Task: estimate the TPSS result for Pd₃NiCo₂ (P3m1).
Answer: DOS near EF (about ±0.2 eV) 1.139 states/eV per atom, spin polarisation of the electronic states near the Fermi level -71.76 % and largest local magnetic moment (spin contribution) 2.053 Bohr magnetons

Q: What does MS0 give for TiNi2Zn (P4/mmm)?
A: The DOS near EF (about ±0.2 eV) is 0.746 states/eV per atom and the Fermi-surface average of vF is 3.224 10⁵ m/s.